Simulation summary

With PBEsol+DMFT, we obtain for Ti5Fe4Rh [P4/mmm] a largest lasting moment of a d shell in the paramagnet of 0.372 μB, a largest instantaneous moment of a d shell of 1.725 μB and a mass enhancement of the quasiparticles of 1.416.
Calculations on Fe2Pt5Ni3 [C2/m] (uniaxially strained by -2% along [010]) with PBEsol+DMFT yield a largest lasting moment of a d shell in the paramagnet of 2.635 μB and a largest instantaneous moment of a d shell of 2.844 μB.
With PBEsol+DMFT, we obtain for RuCu4Ni4 [I4/mmm] a largest lasting moment of a d shell in the paramagnet of 0.654 μB, a largest instantaneous moment of a d shell of 1.585 μB and a mass enhancement of the quasiparticles of 1.863.
With PBEsol+DMFT, we obtain for Ti2FeN [P63/mmc] a largest lasting moment of a d shell in the paramagnet of 0.484 μB, a largest instantaneous moment of a d shell of 1.827 μB and a mass enhancement of the quasiparticles of 1.617.
With PBEsol+DMFT, we obtain for Zr3VSb2As2 [P-6m2] a largest lasting moment of a d shell in the paramagnet of 1.801 μB and a largest instantaneous moment of a d shell of 2.500 μB.
Calculations on LuCoGa5 [P4/mmm] with PBEsol+DMFT yield a largest lasting moment of a d shell in the paramagnet of 0.064 μB, a largest instantaneous moment of a d shell of 1.350 μB and a mass enhancement of the quasiparticles of 1.101.
Calculations on VFeGaC [P63mc] with PBEsol+DMFT yield a largest lasting moment of a d shell in the paramagnet of 0.765 μB, a largest instantaneous moment of a d shell of 1.841 μB and a mass enhancement of the quasiparticles of 1.765.
Calculations on Hf2Ir2CoNiAl2 [P-4m2] (uniaxially strained by +2% along [100]) with PBEsol+DMFT yield a largest lasting moment of a d shell in the paramagnet of 0.726 μB, a largest instantaneous moment of a d shell of 1.527 μB and a mass enhancement of the quasiparticles of 1.823.
With PBEsol+DMFT, we obtain for NiCd6 [R-3m] a largest lasting moment of a d shell in the paramagnet of 0.051 μB, a largest instantaneous moment of a d shell of 0.875 μB and a mass enhancement of the quasiparticles of 1.146.
Calculations on Sr2La2NiW2O12 [R-3m] with PBEsol+DMFT yield a largest lasting moment of a d shell in the paramagnet of 1.820 μB and a largest instantaneous moment of a d shell of 1.876 μB.
Calculations on Y5Mo2O12 [C2/m] (+3% axial strain along [100] at fixed cross-section) with PBEsol+DMFT yield a largest lasting moment of a d shell in the paramagnet of 0.345 μB and a largest instantaneous moment of a d shell of 1.573 μB.
With PBEsol+DMFT, we obtain for Zr3VGa2C2 [P-3m1] a largest lasting moment of a d shell in the paramagnet of 0.345 μB, a largest instantaneous moment of a d shell of 1.863 μB and a mass enhancement of the quasiparticles of 1.234.
With PBEsol+DMFT, we obtain for FePt2Ni [Pmmm] a largest lasting moment of a d shell in the paramagnet of 2.593 μB and a largest instantaneous moment of a d shell of 2.824 μB.
Calculations on Co5PdAl6 [Cmmm] (uniaxially strained by +0.5% along [010]) with PBEsol+DMFT yield a largest lasting moment of a d shell in the paramagnet of 0.279 μB, a largest instantaneous moment of a d shell of 1.343 μB and a mass enhancement of the quasiparticles of 1.516.
Calculations on LaMn2SiGeC [P4mm] with PBEsol+DMFT yield a largest lasting moment of a d shell in the paramagnet of 1.790 μB, a largest instantaneous moment of a d shell of 2.566 μB and a mass enhancement of the quasiparticles of 3.642.
With PBEsol+DMFT, we obtain for Hf3FeCo2 [P-3m1] ([11-20]–[1-100] shear strain: +2.25%) a largest lasting moment of a d shell in the paramagnet of 0.512 μB, a largest instantaneous moment of a d shell of 1.684 μB and a mass enhancement of the quasiparticles of 1.698.